Computed values

Formula & Symmetry & Case & Method & Remark & Substitution energy E_sub [eV] \\
\hline
Ag2HgGeS3Te & Cm & Bi substituting for Te, 1 in 4 & DFT-PBEsol & doubtful: it includes the strain energy of another functional's geometry & 0.8 \\
MgZnGa & P-6m2 & lithium on the zinc site, substitution level 1/12 & PET-OMAD-S (machine-learned potential) & doubtful: the cell's symmetry or starting geometry may have kept it from a lower structure & -0.3 \\
V5W2Cr & I4/mmm & molybdenum on the chromium site, substitution level 1/4 & PET-OMat-S (machine-learned potential) & - & -0.2 \\
YAu2Si2 & I4/mmm & indium on the silicon site, substitution level 1/10 & DFT (r2SCAN) & - & 0.5 \\
CaPd3Au2 & P6/mmm & strontium on the calcium site, substitution level 1/6 & PET-OMAD-S (machine-learned potential) & - & -0.1 \\
alpha-ThSi2-type CaSi2 & - & cadmium on the calcium site, substitution level 1/18 & DFT-PBEsol & - & 3.0 \\
LaZrNi4Ga2 & P-6m2 & lead on the gallium site, substitution level 1/8 & DFT (r2SCAN) & - & 1.3 \\
La2Ir3CuAl4 & C222 & gallium on the aluminum site (site 2 of 3), substitution level 1/12 & PET-OMAD-S (machine-learned potential) & - & 0.2 \\
Na2ZrGe2O7 & P-1 & fluorine on the oxygen site (site 4 of 7), substitution level 1/14 & DFT (r2SCAN) & - & 0.7 \\
B2 RhAl & Pm-3m & Ge substituting for Rh, 1 in 32 & PET-OMAD-S (machine-learned potential) & - & 3.3 \\
Ba2Au3Si & Pmm2 & zinc on the gold site (next to 2 Si), substitution level 1/12 & r²SCAN+rVV10+SOC & doubtful: it includes the strain energy of another functional's geometry & 0.6 \\
ordered Rb1.5K0.5AgSb & Pm & germanium on the antimony site (site 2 of 2), substitution level 1/8 & DFT (r2SCAN) & - & 1.9 \\